DFT results

Within DFT (r2SCAN), B<sub>2</sub>Ir<sub>2</sub>Sc (space group I4/mmm, #139) is found to have a G-modulus of 130 GPa and an elastic modulus of 327 GPa.

Within DFT (r2SCAN), NiAs-type baria is found to have a G-modulus of 30 GPa and an elastic modulus of 79 GPa. When BaO (Fm-3m) is measured, the shear modulus is 36.7 GPa.

Within r2SCAN+U, LiMnVO4 (space group P4122) is found to have a G-modulus of 55 GPa and an elastic modulus of 143 GPa.

Within r2SCAN+rVV10, BiIn<sub>2</sub>P (space group I-42d, #122) is found to have a G-modulus of 24 GPa and an elastic modulus of 62 GPa.

AlFe<sub>3</sub>Mn<sub>4</sub> (space group Fmmm, #69) was studied in DFT (r2SCAN), where its G-modulus equals 75 GPa and its elastic modulus equals 187 GPa.

Within r2SCAN+rVV10, S<sub>6</sub>ScY<sub>3</sub> (space group R-3, #148) is found to have a G-modulus of 27 GPa and an elastic modulus of 71 GPa.

B<sub>4</sub>MgV (space group P6/mmm, #191) was studied in DFT (PBEsol), where its G-modulus equals 173 GPa and its elastic modulus equals 403 GPa.

La<sub>3</sub>O<sub>3</sub>S (space group R-3, #148) was studied in DFT (r2SCAN), where its G-modulus equals 45 GPa and its elastic modulus equals 116 GPa.

Within r2SCAN+rVV10, CdIn<sub>5</sub>La<sub>2</sub> (space group I4/mmm, #139) is found to have a G-modulus of 37 GPa and an elastic modulus of 92 GPa.

Within DFT (r2SCAN), Cu<sub>3</sub>DyS<sub>3</sub> (space group R-3, #148) is found to have a G-modulus of 39 GPa and an elastic modulus of 101 GPa.

Co<sub>6</sub>Ge<sub>6</sub>Li (space group P6/mmm, #191) was studied in DFT (r2SCAN), where its G-modulus equals 99 GPa and its elastic modulus equals 243 GPa.

Within r2SCAN+U, Ni5ZrO4(BO3)2 (space group Pmc21) is found to have a G-modulus of 70 GPa and an elastic modulus of 185 GPa.

AgSn<sub>2</sub>Th (space group I4/mmm, #139) was studied in DFT (r2SCAN), where its G-modulus equals 38 GPa and its elastic modulus equals 98 GPa.

pyrite-type plumbic oxide was studied in DFT (r2SCAN), where its G-modulus equals 65 GPa and its elastic modulus equals 171 GPa.

Co<sub>3</sub>Ni (space group P6<sub>3</sub>/mmc, #194) was studied in DFT (r2SCAN), where its G-modulus equals 114 GPa and its elastic modulus equals 293 GPa.

As<sub>4</sub>STb<sub>5</sub> (space group I4/m, #87) was studied in DFT (r2SCAN), where its G-modulus equals 60 GPa and its elastic modulus equals 146 GPa.

Within DFT (r2SCAN), HgS<sub>3</sub>Sn (space group C222<sub>1</sub>, #20) is found to have a G-modulus of 11 GPa and an elastic modulus of 29 GPa.

ZnScGaO4 (space group P4322) was studied in r2SCAN+rVV10, where its G-modulus equals 78 GPa and its elastic modulus equals 205 GPa.

Na<sub>4</sub>Se<sub>4</sub>Sn (space group P-42<sub>1</sub>c, #114) was studied in r2SCAN+rVV10, where its G-modulus equals 10 GPa and its elastic modulus equals 26 GPa.

Within DFT (r2SCAN), Ag<sub>2</sub>AuF (space group R3m, #160) is found to have a G-modulus of 23 GPa and an elastic modulus of 65 GPa.

Within DFT (r2SCAN), ZrMoAl6 (space group P4/mmm) is found to have a G-modulus of 99 GPa and an elastic modulus of 236 GPa.

Sn<sub>4</sub>TcTi (space group I422, #97) was studied in DFT (r2SCAN), where its G-modulus equals 69 GPa and its elastic modulus equals 172 GPa.

Within r2SCAN+rVV10, BiO<sub>2</sub>Zr<sub>2</sub> (space group I4/mmm, #139) is found to have a G-modulus of 74 GPa and an elastic modulus of 191 GPa.

Within r2SCAN+U, GeO<sub>9</sub>V<sub>3</sub> (space group Cc, #9) is found to have a G-modulus of 32 GPa and an elastic modulus of 80 GPa.

Within r2SCAN+U, MgRh2Ge2O8 (space group Imm2) is found to have a G-modulus of 75 GPa and an elastic modulus of 194 GPa.

Within r2SCAN+rVV10, orthorhombic distrontium silicide (space group Pnma, #62) is found to have a G-modulus of 19 GPa and an elastic modulus of 48 GPa.

LaMg<sub>4</sub>Zn<sub>2</sub> (space group Cmmm, #65) was studied in DFT (r2SCAN), where its G-modulus equals 18 GPa and its elastic modulus equals 48 GPa.

Within DFT (r2SCAN), ilmenite-type zinc metasilicate (space group R-3, #148) is found to have a G-modulus of 77 GPa and an elastic modulus of 206 GPa.

Within DFT (r2SCAN), CuPdRbSe<sub>5</sub> (space group P2<sub>1</sub>/m, #11) is found to have a G-modulus of 14 GPa and an elastic modulus of 35 GPa.

Within r2SCAN+rVV10, TlPdF6 (space group P-1) is found to have a G-modulus of 18 GPa and an elastic modulus of 48 GPa.

Within r2SCAN+rVV10, rhombohedral Sr8AgN4 (space group R-3m, No. 166) is found to have a G-modulus of 15 GPa and an elastic modulus of 38 GPa.

BaO<sub>6</sub>Sr<sub>5</sub> (space group C2/m, #12) was studied in r2SCAN+rVV10, where its G-modulus equals 56 GPa and its elastic modulus equals 139 GPa.